At the r²SCAN level, hexagonal Ba$_3$OsN$_3$ (P6$_3$/m) shows an energy of hydrolysis to NH3 of -3.21 eV per H₂O.
According to r²SCAN, orthorhombic AgMgPt$_2$O$_6$ (Cmmm) has a calculated band gap of 0.46 eV.
At the GGA-PBE level, monoclinic Pb$_2$AlF$_7$ (Cc) shows a density of 6.06 g/cm³, an energy above competing phases of 20 meV/atom and a cohesive energy of 4.56 eV/atom.
At the GGA-PBE level, hexagonal Sc$_5$Be$_3$B$_{12}$ (P$\bar{6}$m2) shows a formation energy of -0.61 eV per atom.